r2SCAN+rVV10 gives Ta(110) on NaF(001) (rock salt structure) a spacing of 2.51 Å. r2SCAN+rVV10 predicts that a Fm-3m sodium chloride (100)/F-43m gallium arsenide (110) junction, fit 2 has a work of separation of 0.278 J/m², a shortest distance across of 2.67 Å and an interface dipole of -1.26 eV.